First-principles data

Crystal; System; Method; d(Ge–Cl) at the TS (bond formed) [Å]; d(Si–H) at the TS (bond formed) [Å]; TS bond length of the Ge–H bond that is cleaved [Å]; TS bond length of the Si–Cl bond that is cleaved [Å]; Lower bound on the imaginary vibrational wavenumber of the transition state [cm^-1]
H-terminated Ge(100)-(2×1) with one H per dimer atom; "reaction Ge-H* + Si2Cl6 → Ge-Cl* + SiH(SiCl3)Cl2 (ligand's swap with surface hydrogen; SiCl3 = trichlorosilyl), surface cell area 1.28 nm²"; r2SCAN+rVV10; 2.77; 1.54; 1.84; 2.46; 116